Compound	Symmetry	Case	Functional	Remark	Result
BN	#216	boron vacancy, charge 0, spin 3/2, about Td symmetry, nucleus: B with 4 N at 1.56 Å, 2.97 Å from the atom with the most spin, mean of 6 alike	HSE	in a test radical the isotropic part was over 25% off the all-electron value	smallest-magnitude principal value of the ¹¹B hyperfine tensor 0.39 MHz; ¹¹B principal hyperfine component A$_2$ (intermediate in magnitude) -0.57 MHz; ¹¹B principal hyperfine component A$_{zz}$ (largest in magnitude) -0.85 MHz; core contribution to A$_{iso}$(¹¹B) 0.02 MHz
monoclinic P21/c ZrO$_2$ doped with 18.8% Ge on the cation sites	-	zero stress, one Zr$_{26}$Ge$_6$O$_{64}$ special quasirandom structure (SQS)	GGA-PBEsol	not checked against measurements; the monoclinic phase is strongly distorted	minimum pseudocubic lattice parameter 5.071 Å; pseudocubic lattice parameter b$_{pc}$, with a$_{pc}$ ≤ b$_{pc}$ ≤ c$_{pc}$ 5.077 Å; long-axis lattice parameter of the pseudocubic cell 5.361 Å